First-principles data

1. diamond cubic silicon, substitutional Te dopant adjacent to interstitial H, charge +1, C3v symmetry, local vibrational mode: the 2nd highest of 2, a bend or wag of H across its bond to Si, 2-fold degenerate: HSE06 at r2SCAN's lattice harmonic wavenumber for a supercell of 64 lattice sites with single-k-point sampling 839 cm-1
2. Al₃Ni₂ (space group P-3m1, #164), randomly placed Ni atoms on Al sites, 6.0 defects per 100 lattice sites, i.e. 10% of the Al sublattice, static lattice, directionally averaged: PBEsol + Kubo-Greenwood (remark: not checked against measurements) ρ_res 52.8 μΩ cm, residual electrical resistivity normalized by defect concentration 8.8 μΩ cm per % of sites
3. Al(CH₃CH(CH₂)CH₃)I2* → Al(CH₃CH(CH₂)CH₃)I* + I* on the Al-terminated Al₃Ti(110) surface: optB88-vdW//rev-vdW-DF2 (remark: the same calculation in rev-vdW-DF2 missed its lab check; an adsorbate has partly split) activation barrier relative to the adsorbed reactant 0.06 eV
4. amorphous mixed oxide of indium, gallium and zinc in the atomic proportions 5:1:3, O atom (bonded to 4 In at 2.11 to 2.38 Å), defect-free, melt-quenched sample 2: LAK on r2SCAN geometries (remark: such values missed their lab check; a learned potential made the glass) oxygen-17 quadrupolar coupling C_Q 2.80 MHz
5. wurtzite AlN (space group P63mc), vacancy of Al, charge 0, spin 3/2, about C3v symmetry, nucleus: Al with 4 N at 1.87 to 1.89 Å, 1.88 Å from the atom with the most spin, mean of 3 alike: HSE06 aluminum-27 nuclear quadrupole coupling eQV_zz/h 2.83 MHz, quadrupolar asymmetry parameter η_Q 0.87, net unpaired spin inside the atomic Voronoi polyhedron 0.003 electrons, s contribution to the site's PAW-sphere spin magnetisation -0.002 electrons, p-projected spin magnetization within the atom's PAW sphere -0.003 electrons, integrated d spin density inside the atomic PAW sphere 0.004 electrons
6. the gas-phase dissociative electron attachment e⁻ + SiMe3(OtBu) → SiMe2(OtBu)⁻ + CH3: r2SCAN-D4//ωB97X-D3(BJ) (remark: not checked against measurements) thermochemical onset at 0 K 2.82 eV
7. reaction C6H6* → CHCHCHCHCHCH* on Co(0001): optB88-vdW//rev-vdW-DF2 (remark: the same calculation in rev-vdW-DF2 missed its lab check) activation barrier relative to the adsorbed reactant 0.99 eV, transition-state energy referenced to the vapor-phase reactant -0.43 eV
8. ordinary Si–Si bond in the vicinity of the interface of nitrided SiO₂ with (001) silicon, 1.2 Å into the Si from interface 1, total charge 0, reaction: Si-Si + NH3 → Si-NH2 + H-Si: r2SCAN (remark: one path at one site in one model; not checked against measurements) initial-state energy relative to the isolated neutral site and gas-phase NH₃ -0.05 eV, E_TS relative to neutral site + NH₃(g) 2.04 eV, E_FS relative to neutral site + NH₃(g) 0.62 eV
9. OH-covered wurtzite CoO(0001) (5.7 bridging OH/nm²) as a model for the native oxide on Co, bis(ethylcyclopentadienyl)ruthenium adsorbed on a full inhibitor layer of aniline (bound by aniline + OH* → C6H6N* + H2O; 3.6 per nm²), less one molecule per cell,, slab cell with a surface area of 1.40 nm²: optB88-vdW//r2SCAN+rVV10 (remark: not checked against measurements; includes a rearrangement of the surface; the reference layer relaxed to a lower form; this method nearly closes the oxide's gap) molecular adsorption energy (negative if bound) -1.37 eV
10. t-phase (P42/nmc) ZrO₂ with Ge dopants on 3.12% of cation sites and non-charge-compensating vacancies on 3.12% of O sites, unstressed, disorder represented by a single Zr₃₁GeO₆₂ quasirandom cell: r2SCAN+rVV10 (remark: not checked against measurements) mean optical dielectric constant 5.47
11. (Zn, Si)-codoped w-Al₀.₆₇Sc₀.₃₃N with Zn on 4.17% and Si on 4.17% of cation sites, unstressed, disorder represented by a single Al₂₈Sc₁₆Si₂Zn₂N₄₈ quasirandom cell: r2SCAN (remark: the same calculation in r2SCAN+rVV10 missed its lab check) ε_∞,⊥ 5.03, ε_zz^∞ (z ∥ c) 5.27
12. Co(CO)3(NO) adsorbed on a free monolayer of MoS2, coverage 0.72 per nm², intact: r2SCAN+rVV10 energy cost of deforming the surface to its adsorbed geometry 0.00 eV, adsorbate deformation energy 0.00 eV, interaction energy of the strained adsorbate and surface in the distortion/interaction analysis -0.40 eV, nonlocal vdW term of the adsorption energy -0.31 eV
13. aqueous cleavage of the Si-Cl bond of Si(OSiH3)2(OH)-Cl (a cluster model of SiO2 with leftover Cl) by water, associative mechanism, in pure water, 3 extra water molecules treated explicitly: r2SCAN-D4/SMD//B3LYP-D4 (remark: this method missed its lab check) effective activation Gibbs energy at 25 °C (maximum rise above the lowest preceding minimum, reactants included) 42.2 kJ/mol, log10 of the Eyring rate constant per bond (s⁻¹) in pure water at 25 °C 5.4
14. α-cristobalite SiO₂(101) terminated by 4.9 non-geminal single silanol groups per nm², reaction O-HfCl3* + H2 → O-HfHCl2* + HCl (co-reactant's ligand exchange; following O-H* + HfCl4 → O-HfCl3* + HCl; the grafted Hf is bonded to one O and one OH of the surface), lateral cell area of 1.63 nm²: transition-state theory on rev-vdW-DF2//r2SCAN+rVV10 (remark: r2SCAN+rVV10 missed its lab check on barriers; the products lie above the transition state) common logarithm of the barrier-crossing frequency per free site, in s⁻¹, from the gas at 1 Torr and 100 °C -17.8, common logarithm of the barrier-crossing frequency per free site, in s⁻¹, from the gas at 1 Torr and 200 °C -13.4, common logarithm of the barrier-crossing frequency per free site, in s⁻¹, from the gas at 1 Torr and 300 °C -10.5, common logarithm of the barrier-crossing frequency per free site, in s⁻¹, from the gas at 1 Torr and 400 °C -8.4
15. the reaction AlH2F* → AlHF* + H* on Rh(111): optB88-vdW//rev-vdW-DF2 (remark: the same calculation in rev-vdW-DF2 missed its lab check; a bond is so stretched that an adsorbate may be little more than its pieces) activation barrier relative to the adsorbed reactant 0.04 eV
16. gas-phase reaction Hf(NMe2)3(Me-amd) → Hf(NMe2)2(Me-amd) + NMe2, Me-amd: N,N'-dimethylacetamidinato: ωB97M-V//PBE0-D3(BJ) (remark: not checked against measurements) BDE at 298 K 391.6 kJ/mol, free energy change ΔG for the reaction at 298 K, 1 bar 331 kJ/mol, free energy change ΔG for the reaction at 500 K, 1 bar 289 kJ/mol, free energy change ΔG for the reaction at 700 K, 1 bar 249 kJ/mol
17. gaseous IrClBr, name: bromochloroiridium: r2SCAN-D4//ωB97X-D3(BJ) (remark: not checked against measurements) first vertical ionization energy 9.55 eV, EA_vert 2.83 eV, adiabatic electron affinity 2.92 eV, anion vertical electron detachment energy (VEDE) 3.04 eV
18. zincblende aluminum phosphide, substitutional B on the P site: HSE06 acceptor ionization energy (0/1-) 0.68 eV, charge-state transition level (0/1-) under the CBM 1.61 eV, charge-state transition level (1-/2-) referenced to the VBM 1.34 eV, charge-state transition level (1-/2-) under the CBM 0.95 eV
19. AlHF2 adsorbed on Ru(0001): RPBE//rev-vdW-DF2 (remark: the same calculation in rev-vdW-DF2 missed its lab check) surface binding energy of the adsorbate, E_b (negative if bound) -1.78 eV, formation energy (reference species: Al(s), HF(g), H₂(g)) -3.86 eV
20. bare W(110) surface, MoCl5 adsorbed on a full inhibitor layer of pyridine (bound by pyridine → C5H4N* + ½ H2; 4.7 per nm²), slab cell with a surface area of 1.48 nm²: r2SCAN+rVV10 (remark: not checked against measurements; the adsorbed precursor is ionized, so this holds only at about one per cell) molecular adsorption energy (negative if bound) -2.27 eV
21. w-AlN with 12.5% Ge and 4.17% compensating vacancies on the cation sublattice, fully relaxed, single Al₄₀Ge₆N₄₈ SQS, single domain: r2SCAN+rVV10 (remark: not checked against measurements) elastic constant C11 374 GPa, elastic constant C12 128 GPa, elastic constant C13 98 GPa, elastic constant C33 356 GPa, elastic constant C44 111 GPa
22. pair of neutral He and Hg atoms in vacuum, head-on approach along the lowest potential curve found, at the stated c.m. energy: scalar-relativistic PBE0 (remark: not checked against measurements) distance of closest approach at 1000 eV 0.3083 Å, distance of closest approach at 3000 eV 0.1874 Å
23. a-SiN:H ([H] = 20 at.%, cell composition Si₄₄N₆₂H₂₆), reaction Si-H + NH3 → Si-NH2 + H2 of one molecule with one Si-H bond, at one 1.48 Å bond picked for a low transition state, with the attacked Si bonded to H at 1.48, N at 1.72, N at 1.73 and N at 1.75 Å, and the leaving H to 1 Si, in the product: r2SCAN+rVV10 (remark: the glass is a bond-switching model) QTAIM charge of the attacked Si center 3.11 e, Bader charge of the nitrogen from the molecule -1.69 e
24. amorphous mixed oxide of indium, gallium and zinc in the atomic proportions 10:1:1, O atom (bonded to 4 In at 2.07 to 2.33 Å) (the lower in coupling of 2 such), defect-free, melt-quenched sample 3: r2SCAN (remark: such values missed their lab check; a learned potential made the glass) oxygen-17 quadrupolar coupling C_Q -3.11 MHz, η_Q 0.30
25. triclinic Bi₂Rh, crystal structure from r²SCAN, cell edges a, b, c in order of increasing length: r2SCAN + Boltzmann transport with a constant relaxation time (remark: this method missed its lab check on Hall coefficients for a constant mean free path; without dispersion, so weakly bound layers or chains may lie too far apart; a component's sign depends on the scattering that is assumed) orientationally averaged weak-field ordinary Hall coefficient at 295 K 6.87 ×10⁻¹⁰ m³/C
26. MoCp adsorbed on Mo/N-terminated β-Mo2N(001): optB88-vdW//rev-vdW-DF2 (remark: the same calculation in rev-vdW-DF2 missed its lab check) formation energy (reference species: Mo(s), CH₄(g), H₂(g)) 4.99 eV
27. Pca2_1 HfO₂ with 12.5 cat.% Al clustered on adjacent cation sites and compensating V_O on 3.12% of O sites, stress-free Hf₂₈Al₄O₆₂ cell, monodomain, 1 = long axis, 3 = polarization direction with fluorite as the nonpolar reference: LDA (remark: not checked against measurements) piezoelectric modulus d33 -3.3 pm/V, piezoelectric modulus d31 -2.3 pm/V, piezoelectric modulus d32 -1.1 pm/V, piezoelectric modulus d15 -3.0 pm/V, piezoelectric modulus d24 5.3 pm/V, film piezoelectric modulus d33,f under substrate clamping, along c -4.31 pm/V
28. MoN (molybdenum mononitride) (space group Pnma, #62), substitutional Ru on the N site: optB86b-vdW on r2SCAN geometries (remark: not checked against measurements; the perfect host can distort, which makes this less sure) E_sol(Ru) vs. bulk Ru and N₂ 6.95 eV
29. the gas-phase ion-pair formation e⁻ + PtMe3(OH) → PtMe3⁺ + OH⁻ + e⁻: ωB97M-V//ωB97X-D3(BJ) (remark: not checked against measurements) thermochemical onset at 0 K 7.94 eV
30. gas-phase dissociative electron attachment e⁻ + AlCl(SMe) → AlCl⁻ + SMe: B2GP-PLYP-D3(BJ)//ωB97X-D3(BJ) (remark: not checked against measurements) thermochemical onset at 0 K 1.70 eV
31. wurtzite gallium nitride (space group P6₃mc, #186), substitutional As on the N site adjacent to substitutional F on the N site, charge +2, atom: Ga with 2 N at 1.87 Å, 1 As at 2.23 Å and 1 F at 2.28 Å, 2.2 Å from the defect: PBEsol ΔSCF on r2SCAN geometries (remark: such values missed their lab check, which had only other elements) Ga 2p core-level shift relative to the perfect crystal 1.34 eV
32. a Se vacancy near the interface of amorphous HfO2 on monolayer WSe2, 1.6 Å into the monolayer WSe2 from interface 1: TASK (remark: one site in one model; shallow levels aren't counted) stable charge state with the Fermi level at the VBM of monolayer WSe₂ 0.00 e, lowest-energy charge state when the Fermi level is at the conduction band edge of the WSe₂ monolayer -1 e